DFT results

Ba2CaPbTi4O12 (I4mm) | DFT-PBEsol | mixing energy relative to BaPbTi2O6 and BaCaTi2O6 in the P4mm structure: 2.035 meV/atom